{"compound": "orthorhombic Sc3AsSeS", "space_group": "Imm2", "system": "-1.5% equibiaxial strain in (001)", "method": "WC+SOC", "computed band gap [eV]": 0.00}
{"compound": "monoclinic GaAl5P4As2", "space_group": "Cm", "system": "+2% (001) biaxial strain, out-of-plane dimension fixed", "method": "PET-OMAD-S+D3(BJ) (machine-learned potential)", "strain energy [meV atom⁻¹]": 9.378, "mean in-plane stress σ∥ (positive = tensile) [GPa]": 3.485}